{"formula": "wurtzite AlN", "case": "Li_Al–Ti_Al center, charge -2, spin 1/2, about Cs symmetry, nucleus: Al with 4 N at 1.83 to 1.90 Å, 2.95 Å from the atom with the most spin, mean of 2 alike", "xc": "PBEsol on HSE06 geometries", "remark": "the isotropic part lacks core polarization", "isotropic ²⁷Al hyperfine coupling a [MHz]": 16.2, "axial ²⁷Al hyperfine coupling b (A∥ = a + 2b) [MHz]": 0.44}
{"formula": "pseudomorphic Si0.5Ge0.5 on Si(001)", "case": "Si atom (bonded to 4 Si at 2.34 to 2.43 Å; 2.3 Å from the defect's centre; 2.0 Å into the Si from the interface) at a Si vacancy (charge -1; spin moment 1 μB; 3.4 Å into the Si from the interface) in a stack", "xc": "HSE06 ΔSCF", "remark": "atoms' shifts narrowly missed their lab check; one small model of the interface; the mean of any spin-split line; atoms move off their sites; the frozen core made Si's shifts 12% too large in test molecules; includes this model's interface dipole", "core-level Si 2p binding-energy shift (relative to the mean line inside the Si0.5Ge0.5 without the defect) [eV]": -0.34}
{"formula": "SnF4(001)", "case": "reaction Sn* + 4 F* + 4 HBr(g) → Sn vacancy + SnBr4(g) + 4 HF(g) at a top Sn atom (originally bonded to 6 F), 1.65 nm² cell", "xc": "r2SCAN+rVV10", "remark": "this method missed its lab check on which materials etch", "overall reaction energy per atom removed [eV]": 2.40}
{"formula": "W", "sg": "#223", "case": "dissolved Na", "xc": "optB86b-vdW on r2SCAN geometries", "remark": "the same calculation in r2SCAN missed its lab check on differences between solutes", "equilibrium activation energy of diffusion by vacancies, from its most stable site [eV]": 5.83}
{"formula": "monoclinic HfO2", "sg": "P21/c", "case": "In on Hf's site next to Nb on Hf's site, charge -1, spin 1/2, about C1 symmetry, nucleus: Nb with 7 O at 1.94 to 2.27 Å, part of the defect and with the most spin", "xc": "PBEsol on HSE06 geometries", "net spin on the atom (in its Voronoi cell) [electrons]": 0.683}
{"formula": "fluorinated m-ZrO2(-111) with 18.0 F/nm²", "case": "reaction Zr* + 4 F* + 2 CH3SH(g) → Zr vacancy + ZrF2(SCH3)2(g) + 2 HF(g) at a top Zr atom (originally bonded to 6 F; already out on the surface, 6.4 Å from its lattice site), in a rebuilt form of the surface, 1.33 nm² cell", "xc": "r2SCAN+rVV10", "remark": "this method missed its lab check on which materials etch; the surface has many rebuilt forms, and lower ones may exist; the surface is metastable, as it has a lower form", "overall reaction energy per atom removed [eV]": 4.37}
{"formula": "protolytic elimination of HBr from TiBr3F + HF to form TiBr2F2 in the gas phase", "xc": "ωB97M-V//ωB97X-D3(BJ)", "Eckart tunneling factor at the highest transition state (100 °C)": 1.3, "Eckart tunneling factor at the highest transition state (200 °C)": 1.2, "Eckart tunneling factor at the highest transition state (300 °C)": 1.1, "Eckart tunneling factor at the highest transition state (400 °C)": 1.1}
{"formula": "Sc_Ti in TiSi2(131) (C54 phase, Si/Ti termination, site depth 2.8 Å)", "case": "axes a < b < c", "xc": "rev-vdW-DF2", "height of Sc above the clean surface's top atoms [Å]": -2.77, "displacement of Sc from the lattice site [Å]": 0.05, "distance from Sc to the nearest Si [Å]": 2.60, "distance from Sc to the nearest Ti [Å]": 3.11, "Bader charge of Sc [e]": 1.24, "largest displacement of a host atom [Å]": 0.12}
{"formula": "a-In–Ga–Zn–O with cation ratio In:Ga:Zn = 1:1:4", "case": "O atom (bonded to 2 In and 2 Zn; 3.78 Å from the defect) at interstitial H (charge +1; as a hydroxyl; nearest metals Zn at 2.4 Å, Zn at 2.4 Å, Zn at 2.5 Å, Zn at 2.7 Å and In at 2.7 Å)", "xc": "HSE06 on r2SCAN geometries", "remark": "such values missed their lab check; a learned potential made the glass", "quadrupole coupling C_Q of ¹⁷O [MHz]": -3.11}
{"formula": "amorphous InZnO_x (In/Zn = 2/1)", "case": "O atom (of a hydroxyl; neighbours In at 2.08 Å (which has 5 O), In at 2.10 Å (5 O); H at 0.997 Å; 1.0 Å from the defect) at interstitial H (charge +1; as a hydroxyl; nearest metals Zn at 2.5 Å, In at 2.6 Å, In at 2.7 Å, In at 3.1 Å and Zn at 3.1 Å), 1 eV broadening, energy scale calibrated to ZnO's measured peak", "xc": "r2SCAN with half a core hole", "remark": "such values missed their lab check; a learned potential made the glass; includes a lasting rearrangement of the glass", "onset of the O K-edge absorption (where the cross-section reaches 0.25 Mb) [eV]": 532.27, "centroid of the O K-edge absorption (over 528 to 548 eV) [eV]": 540.14, "peak energy of the O K-edge absorption (1st of 2 peaks) [eV]": 533.9, "peak energy of the O K-edge absorption (2nd of 2 peaks) [eV]": 541.2}
{"formula": "corundum (Al2O3)", "case": "Rh_Al center, charge -3, spin 1/2, about C1 symmetry, nucleus: O with 3 Al at 1.81 to 1.83 Å and 1 Rh at 2.05 Å, 2.05 Å from the atom with the most spin", "xc": "PBEsol on HSE06 geometries", "remark": "this charge is never the stable one", "isotropic ¹⁷O hyperfine coupling a [MHz]": -2.82, "axial ¹⁷O hyperfine coupling b (A∥ = a + 2b) [MHz]": -6.23, "quadrupole coupling eQVzz/h of ¹⁷O [MHz]": -1.15, "net spin on the atom (in its Voronoi cell) [electrons]": 0.043}
{"formula": "gaseous Al(NCO)2", "case": "name: bis(isocyanato)aluminium", "xc": "G0W0@ωB97X-D3(BJ)//ωB97X-D3(BJ)", "remark": "not checked against measurements", "binding energy of occupied level 1 (counted from the highest, with levels of like energy grouped) [eV]": 9.1, "binding energy of occupied level 2 (counted from the highest, with levels of like energy grouped) [eV]": 11.5, "binding energy of occupied level 3 (counted from the highest, with levels of like energy grouped) [eV]": 11.9, "binding energy of occupied level 4 (counted from the highest, with levels of like energy grouped) [eV]": 12.2, "binding energy of occupied level 5 (counted from the highest, with levels of like energy grouped) [eV]": 16.1, "binding energy of occupied level 6 (counted from the highest, with levels of like energy grouped) [eV]": 16.9}
{"formula": "surface-bound H atom on the Si-terminated ZrSi2(021) slab", "case": "axes c < a < b, 1.6 H atoms/nm², most stable site", "xc": "rev-vdW-DF2", "remark": "this method missed its lab check on pure metals", "adsorption energy (H taken from gaseous ½ H2, negative if exothermic) [eV]": -0.48}
{"formula": "wurtzite GaN", "sg": "#186", "case": "Mn_Ga–F_i center, charge 0, spin 3/2, about Cs symmetry, nucleus: Ga with 4 N at 1.95 to 2.05 Å and 1 F at 2.04 Å, 3.15 Å from the atom with the most spin, mean of 2 alike", "xc": "DD-PBE0 on HSE06 geometries", "quadrupole coupling eQVzz/h of ⁶⁹Ga [MHz]": 13.4, "net spin on the atom (in its Voronoi cell) [electrons]": 0.007}
{"formula": "short-circuited Ru(0001)/Pca2_1-Hf0.5Zr0.5O2(111)/Ru(0001) heterostructure", "case": "6 cation planes thick, ordered alloy, hcp Ru strained to fit the film, abrupt single-domain model, polarization counted from cubic fluorite, with Mg in place of all the outermost cations and 1 O removed for each outermost cation at its top interface, at the top electrode", "xc": "PBEsol with a finer k-mesh on r2SCAN+rVV10 geometries", "remark": "the same calculation in r2SCAN+rVV10 missed its lab check; includes any change in the interface's bonding", "change in the electron barrier on polarization switching (pointing away from the electrode minus toward it) [eV]": 0.56}
{"formula": "amorphous GeSe2", "case": "one CO2 molecule, at one cell's bottleneck, centred 2.28 Å from the nearest atom of the undisturbed glass, closest contact O to Se 3.00 Å, at the transition state", "xc": "r2SCAN+rVV10", "remark": "a learned potential made the glass", "harmonic wavenumber of the guest with the glass held still (7th highest mode) [cm-1]": 130, "harmonic wavenumber of the guest with the glass held still (8th highest mode) [cm-1]": 100}